Computed values

formula; space group; case; functional; remark; result
La2FeAlO6; R-3; -4.5% uniaxial strain along [0001]; DFT-PBE; -; "density of states N(E) averaged over approximately E_F ± 0.2 eV 0.266 states/eV per atom; spin polarization near the Fermi level -1.45 %; largest local spin magnetic moment μ_spin 3.745 μ_B"
WVN2; P4/mmm; -; DFT-PBEsol; doubtful; "density of states N(E) averaged over approximately E_F ± 0.2 eV 0.706 states/eV per atom; mean carrier speed at the Fermi energy 4.670 10⁵ m/s"
SnGeSeTe; Pm; +3.6% shear strain between [100] and [010]; GLLB-SC; -; electron effective mass m* 0.26 m_0
W2MoCrN4; P-3m1; -0.75% uniaxial strain along [11-20]; DFT-PBEsol; doubtful; average strain perpendicular to the loading direction 0.174 %